an O vacancy holding one H in amorphous In-Sn-Zn oxide (In:Sn:Zn = 3:1:2), charge +1, with H bonded to Zn at 1.79 Å, Zn at 1.79 Å, Zn at 1.88 Å, and 2.84 Å from the nearest O / r²SCAN (remark: a learned potential made the glass; this method's wavenumbers just missed their lab check) / highest harmonic wavenumber of H 1285 cm-1 / Bader charge of H -0.48 e
H_i in a-In-Ga-Zn-O (In:Ga:Zn = 10:1:1), In–H–In bridge in charge state -1, bonds of 1.92 and 1.97 Å, min. H···O separation 2.47 Å / r²SCAN (remark: a learned potential made the glass; this method's wavenumbers just missed their lab check) / highest harmonic wavenumber of H 1169 cm-1 / Bader charge of H -0.41 e
H interstitial defect in amorphous In2O3, In–H–In bridge in charge state -1, bonds of 1.90 and 1.96 Å, min. H···O separation 2.46 Å / r²SCAN (remark: a learned potential made the glass; this method's wavenumbers just missed their lab check) / highest harmonic wavenumber of H 1290 cm-1 / Bader charge of H -0.42 e
hydrogen interstitial defect in a-Ga-Zn-O, Ga/Zn = 1/1, defect charge -1, Ga–H bond of 1.56 Å, H to nearest O 2.53 Å / r²SCAN (remark: a learned potential made the glass; this method's wavenumbers just missed their lab check) / highest harmonic wavenumber of H 1919 cm-1 / Bader charge of H -0.39 e
hydrogen-occupied oxygen vacancy (one H) in a-In-Ga-Zn-O, metal atomic ratio In:Ga:Zn = 1:4:1, Zn–H–Zn bridge in charge state -1, bonds of 1.64 and 1.78 Å, min. H···O separation 2.44 Å / r²SCAN (remark: a learned potential made the glass; this method's wavenumbers just missed their lab check) / highest harmonic wavenumber of H 1584 cm-1 / Bader charge of H -0.45 e
hydrogen interstitial defect in a-In-Ga-O, In/Ga = 1/2, H attached to both In (1.81 Å) and Ga (1.90 Å), 2.46 Å from the closest O, charge state q = -1 / r²SCAN (remark: a learned potential made the glass; this method's wavenumbers just missed their lab check) / highest harmonic wavenumber of H 1582 cm-1 / Bader charge of H -0.48 e
hydrogen interstitial defect in a-In-Zn-O, In/Zn = 1/2, H attached to both Zn (1.55 Å) and In (2.20 Å), 2.35 Å from the closest O, charge state q = -1 / r²SCAN (remark: a learned potential made the glass; this method's wavenumbers just missed their lab check) / highest harmonic wavenumber of H 1906 cm-1 / Bader charge of H -0.43 e
hydrogen interstitial defect in a-Ga-Zn-O, Ga/Zn = 2/1, H attached to both Ga (1.60 Å) and Zn (1.80 Å), 2.75 Å from the closest O, charge state q = -1 / r²SCAN (remark: a learned potential made the glass; this method's wavenumbers just missed their lab check) / highest harmonic wavenumber of H 1736 cm-1 / Bader charge of H -0.43 e